Computed values

Crystal & Space group & System & Method & Remark & Result \\
\hline
rhombohedral AlB3N2As2 & R3m, rhombohedral & - & LDA & - & DOS within ~0.2 eV of E_F 0.068 states/eV per atom \\
CsCl-type AgMg & - & - & TPSS & without LO-TO splitting & maximum zone-center phonon frequency (no LO-TO splitting) 209 cm⁻¹ \\
rhombohedral Hg3Cu6As4S12 & R3, rhombohedral & -3% strain along the [0001] axis, no transverse cell relaxation & PBEsol & - & computed E_g^dir 0.446 eV \\
zinc-blende ZnO & - & -1.5% biaxial strain parallel to (111) & Tersoff (force field) & - & lowest zone-centre optic mode frequency (negative when imaginary) 669.1 cm⁻¹ \\
rutile hafnium oxide & P4_2/mnm, tetragonal & +1.5% biaxial strain parallel to (001) & PET-OMat-S (machine-learned potential) & - & E(ε) − E(0) 6.270 meV/atom; average in-plane stress (tensile positive) 5.157 GPa \\
tetragonal PdCoFe2 & P4/mmm, tetragonal & sheared by +1.5% between the [100] and [001] axes & PBEsol & - & computed bandgap 0.0 eV \\
tungsten dioxide (WO2) & - & 2D form & r2SCAN & - & mean in-plane stiffness (2D Young's modulus) 248.2 N/m \\
MgZnPI & P3m1 & +1.6% biaxial strain in the (0001) plane & PBEsol & - & volume 28 Å³ per atom \\
KBaHfNbO6 & F-43m & - & PBEsol & - & computed bandgap 2.4 eV \\
hexagonal ordered W0.25Mo0.75N & P6_3mc, hexagonal & - & AM05 & - & E_f -0.7 eV/atom \\
α-Ta2C & P-3m1 & -1% biaxial strain in the (0001) plane & revPBE & doubtful: the k-mesh, or the interpolation on it, may be too coarse & DOS within ~0.2 eV of E_F 0.234 states/eV per atom; mean Fermi speed 4.105 10⁵ m/s \\
zinc-blende gallium bismuthide & F-43m, cubic & - & revPBE+D3(BJ) & - & DOS within ~0.2 eV of E_F 0.083 states/eV per atom \\